crystal & space group & case & theory & result \\
\hline
MgRh$_{2}$Zn$_{2}$(100) surface & No. 127 & t$_{film}$ = 6.9 Å & GGA-PBEsol & electronic density of states near the Fermi level (within about 0.2 eV) 0.539 states/eV per atom \\
MnIr$_{3}$ & No. 221 & - & r²SCAN+rVV10 & electronic density of states near the Fermi level (within about 0.2 eV) 1.078 states/eV per atom; Fermi velocity averaged over the Fermi surface 3.509 10⁵ m/s; spin polarization near the Fermi level 64.82 %; max. atomic spin moment m$_{s}$ 3.302 μB \\